B3LYP-D4/C-PCM predicts that the second intermediate of Si–Ge bond scission in Si(GeH<sub>3</sub>)(SiH<sub>3</sub>)(OH)–GeH<sub>3</sub> (SiGe cluster model) by aqueous F⁻ (3 further explicit waters, etchant at 1 mol/L, associative path; at this point: with the bond broken and a new group on the center) has a distance between the central Si and the leaving Ge of 3.261 angstrom, a Si-F bond length (entering group) of 1.671 angstrom and a ∠(new bond, bond to LG) of 177 deg. B3LYP-D4/C-PCM predicts that the first transition state of Si-Ge bond breaking in the aqueous etching of SiGe by HF (modeled with the Si(GeH<sub>3</sub>)(OH)<sub>2</sub>-GeH<sub>3</sub> cluster) (6 further explicit waters, etchant at 1 mol/L, associative path; at this point: Si-F forms) has a distance between the central Si and the leaving Ge of 2.390 angstrom, an imaginary frequency magnitude of 76 cm^-1, a Si···F distance for the bond being formed of 2.369 angstrom and an angle between the forming bond and the leaving-group bond of 78 deg. B3LYP-D4/C-PCM predicts that the first transition state in the aqueous cleavage of the Si-Ge bond of SiH2(GeH3)-GeH3 (a cluster model of SiGe) by HF2⁻ (6 further explicit waters, etchant at 1 mol/L, associative path; at this point: Si-F forms) has a distance between the central Si and the leaving Ge of 2.387 angstrom, an imaginary frequency magnitude of 117 cm^-1, a Si···F distance for the bond being formed of 2.158 angstrom and an angle between the forming bond and the leaving-group bond of 86 deg. B3LYP-D4/C-PCM gives the first transition state in the aqueous oxidation of the Si-Ge bond of Si(OH)2F-GeH3 (a cluster model of SiGe) by HO2⁻ (3 further explicit waters, etchant at 1 mol/L, multistep oxidation; at this point: Si-O forms) (remark: the vibrations don't confirm a saddle) a distance between the central Si and the leaving Ge of 2.379 angstrom, a Si···O distance for the bond being formed of 3.115 angstrom and an angle between the forming bond and the leaving-group bond of 72 deg.